Calculated properties

| Formula | Space group | Method | Result |
|---|---|---|---|
| SbOF | Pbca | r²SCAN+rVV10 and r²SCAN | electron–LO-phonon coupling constant α_e 2.96; electron-polaron binding energy E_b 149 meV; electron polaron mass 1.4 m_e; α_h 6.39; mean longitudinal optical phonon energy 48 meV |
| HfZr3Se8 | R-3m | r²SCAN+rVV10 and r²SCAN | electron–LO-phonon coupling constant α_e 1.15; electron-polaron binding energy E_b 30 meV; electron polaron mass 0.54 m_e; α_h 1.05; hole polaron stabilization energy 27 meV; polaronic hole mass 0.44 m_e |